Calculated properties

r²SCAN-D4//ωB97X-D3(BJ) run on dissociation of PtBr₂ into PtBr and Br in the gas phase (remark: not checked against measurements) finished: bond dissociation energy D_0 = 3.69 eV
DD-PBE0 on HSE06 geometries run on diamond cubic Si (space group Fd-3m), Sn on Si's site next to interstitial F, charge 0, spin 1/2, about Cs symmetry, nucleus: Si with 3 Si at 2.33 to 2.34 Å and 1 Sn at 2.51 Å, 2.51 Å from the atom with the most spin, mean of 2 alike (remark: this charge is never the stable one; probably depends on the cell's size) finished: spin density integrated over the atom's Voronoi cell = 0.038 electrons
r²SCAN-D4//ωB97X-D3(BJ) run on dissociation of TeO₂F₂ into TeO₂F and F in the gas phase (remark: not checked against measurements) finished: bond dissociation energy D_0 = 3.40 eV
r²SCAN + spin-orbit coupling + Boltzmann transport with a constant mean free path run on Y3GaC (space group Pm-3m), r2SCAN structure (remark: the same calculation in r2SCAN missed its lab check; its Fermi surface is small, so slight doping could change this greatly) finished: initial slope dρ_H/dB of the ordinary Hall resistivity at 295 K (negative if electron-like) = -192 ×10⁻¹⁰ m³/C
optB88-vdW//r²SCAN+rVV10 run on clean (0001) surface of ruthenium, bis(acetylacetonato)dicarbonylruthenium adsorbed, in-plane cell area 1.57 nm² (remark: not checked against measurements; the adsorbed molecule has a nearly broken bond) finished: adsorption energy of the intact molecule, negative when bound = -3.38 eV
LDA run on P42/nmc HfO₂ with 6.25 cation% Ce layered plane by plane into adjacent cation planes normal to the polar phase's c-axis, Hf₃₀Ce₂O₆₄ cell at its equilibrium lattice parameters finished: smallest pseudocubic lattice constant = 5.026 angstrom, intermediate edge length of the pseudocubic cell = 5.029 angstrom, largest of the three pseudocubic cell lengths = 5.116 angstrom
r²SCAN+rVV10 run on the (100) surface of brookite (Pbca) TiO2, long axis a, with water at a chemical potential of -1.5 eV from a free molecule's energy at 0 K, lowest termination found (remark: not checked against measurements) finished: surface energy = 1.37 J/m², water coverage = 0 H2O per nm²
DD-PBE0 on r²SCAN geometries run on Co interstitial in hydrogenated amorphous silicon carbonitride (a-SiCN:H, 39 at.% H), mean of per-cell minimum-energy sites (remark: not checked against measurements; the glass is a bond-switching model; this method may prefer other sites) finished: (2+/+) defect level above the top of the valence band = 1.49 eV, (+/0) defect level above the top of the valence band = 3.08 eV
HISS run on single F-for-O substitution in an amorphous InGaZnO₄ model obtained by cooling at 270 K ps⁻¹, on a host O site, original nearest neighbours Ga (1.90 Å), Ga (2.04 Å), In (2.12 Å) and In (2.30 Å) (remark: a learned potential made the glass; not checked against measurements; one site in one model) finished: incorporation energy of ½F₂ into the O vacancy (initial charge 0, final charge +1, Fermi energy at the CBM, negative if exothermic) = -4.90 eV, incorporation energy of ½F₂ into the O vacancy (initial charge +2, final charge +1, Fermi energy at the CBM, negative if exothermic) = -4.04 eV
rev-vdW-DF2 run on the reaction SiH3CH3* → SiH2CH3* + H* on Si-terminated C49-TiSi2(021) (axes a < c < b) (remark: DFT didn't follow the whole path) finished: Si-H bond length in the transition state (breaking bond) = 1.90 angstrom, abs(ν_imag) at the TS, rigid slab = 242 cm⁻¹, Bader charge on the adsorbate in the transition state (net) = -0.56 e, ΔE_ZPE‡ for the forward reaction = -0.07 eV
HSE06 on r²SCAN+rVV10 geometries run on antipolar Pbca phase of ZrO₂ with 18.8% Sn substitution on the cation sublattice, relaxed lattice parameters and positions (zero stress), one Zr₂₆Sn₆O₆₄ SQS, no configurational averaging (remark: not checked against measurements) finished: calculated energy band gap (counting any defect levels) = 5.0 eV
r²SCAN run on zircon-type ZrSiO₄, oxygen–zirconium divacancy, charge-state-specific ground-state geometry (remark: not checked against measurements) finished: lowest eigenvalue of the elastic dipole tensor in charge state 0 (positive for lattice expansion) = -5.1 eV, P2 (q = 0), elastic dipole tensor eigenvalue with P1 ≤ P2 ≤ P3 (positive for expansion) = 8.9 eV, largest eigenvalue of the defect force-dipole tensor at charge 0 (positive when the defect expands the lattice) = 20.4 eV